Simulation summary

LiPt6Zn2 [P42/mnm], (301) surface by RPBE -> adsorption energy of H by RPBE -0.61 eV, adsorption energy of OOH by RPBE 3.328 eV, adsorption energy of H less that of OOH by RPBE -3.93 eV
Ni3Mg2Si Laves phase by RPBE -> adsorption energy of H by RPBE -0.73 eV
hexagonal NiMgEr(11-20) [P-62m], slab: large by RPBE -> adsorption energy of H by RPBE -0.694 eV, adsorption energy of CO by RPBE -2.20 eV, adsorption energy of H less that of CO by RPBE 1.51 eV
Ni6O7 [P-1], (104) surface by RPBE -> adsorption energy of H by RPBE -0.63 eV, adsorption energy of O by RPBE 2.76 eV, adsorption energy of H less that of O by RPBE -3.39 eV
tetragonal Tl3CdBa(112) [I4mm] by RPBE (remark: relaxed again to a volume 12% larger than its try's) -> adsorption energy of H by RPBE 0.20 eV
tetragonal Zn3MgSe4(102) [I-42m] by RPBE -> adsorption energy of H by RPBE 1.89 eV
orthorhombic IrNiO4(010) [Cmmm] by RPBE -> adsorption energy of H by RPBE -1.43 eV, adsorption energy of CH3 by RPBE -0.18 eV, adsorption energy of H less that of CH3 by RPBE -1.25 eV
monoclinic Pd3Te4(100) [C2/m] by RPBE -> adsorption energy of H by RPBE 0.54 eV
orthorhombic MoWTa(113) [Fmm2], slab: large by RPBE -> adsorption energy of H by RPBE -0.80 eV, adsorption energy of N by RPBE -1.98 eV, adsorption energy of H less that of N by RPBE 1.18 eV
hexagonal Ni12La2P7(10-10) [P-6] by RPBE -> adsorption energy of H by RPBE -0.51 eV, adsorption energy of S by RPBE -1.74 eV, adsorption energy of H less that of S by RPBE 1.23 eV
tetragonal Cu3FeTi8(106) [P4/mmm] by RPBE -> adsorption energy of H by RPBE -1.08 eV
CaCu5-type LaNi5 [P6/mmm], (10-10) surface, slab: large by RPBE -> adsorption energy of H by RPBE -0.71 eV, adsorption energy of S by RPBE -2.62 eV, adsorption energy of H less that of S by RPBE 1.91 eV
K3BiSe3 [P213] by RPBE (remark: relaxed again to an a axis 6% longer than its try's) -> adsorption energy of H by RPBE 0.79 eV
hexagonal TaHfB4(0001) [P6/mmm], slab: large by RPBE -> adsorption energy of H by RPBE -0.98 eV
tetragonal Co9Ge4B2(110) [I-42m] by RPBE -> adsorption energy of H by RPBE -0.47 eV
orthorhombic Bi3SrBa(101) [Pnna] by RPBE -> adsorption energy of H by RPBE 0.47 eV, adsorption energy of NH2 by RPBE -0.14 eV, adsorption energy of H less that of NH2 by RPBE 0.61 eV
tetragonal AgTmTe2(001) [P-42_1m] by RPBE -> adsorption energy of H by RPBE 1.27 eV
Ba3Mn2IrO9 [R-3m], (10-11) surface by RPBE -> adsorption energy of H by RPBE -0.85 eV, adsorption energy of CH3 by RPBE 0.52 eV, adsorption energy of H less that of CH3 by RPBE -1.37 eV
tetragonal zirconium monosulfide (ZrS) [P4/nmm], (001) face by RPBE -> adsorption energy of H by RPBE 0.27 eV
L12 TiZn3 [Pm-3m], (111) surface by RPBE -> adsorption energy of H by RPBE -0.22 eV, adsorption energy of OH by RPBE -1.21 eV, adsorption energy of H less that of OH by RPBE 0.98 eV
trigonal Ag2Pd7(0001) [P-31m] by RPBE -> adsorption energy of H by RPBE -0.53 eV
hexagonal Mn3N(11-21) [P6_322] by RPBE -> adsorption energy of H by RPBE -0.63 eV, adsorption energy of OH by RPBE -0.90 eV, adsorption energy of H less that of OH by RPBE 0.27 eV
orthorhombic Ni3Zr2 [Cmcm], slab: large by RPBE -> adsorption energy of H by RPBE -0.63 eV, adsorption energy of S by RPBE -2.64 eV, adsorption energy of H less that of S by RPBE 2.01 eV
orthorhombic SnPdSc(101) [Pnma] by RPBE -> adsorption energy of H by RPBE -0.25 eV, adsorption energy of S by RPBE -2.03 eV, adsorption energy of H less that of S by RPBE 1.78 eV